Simulation summary

OH-terminated α-cristobalite SiO2(101) with 4.9 single Si-OH groups per nm², band of the symmetric C-H stretch of CH3 bonded to N (6 modes per cell) at the reacting site after the step O-H* + HfCp(NMe2)3 → O-Hf(NMe2)3* + CpH, 1.6 nm² cell by rev-vdW-DF2 (remark: the product may have lower forms) -> mean length of the stretching bonds 1.110 Å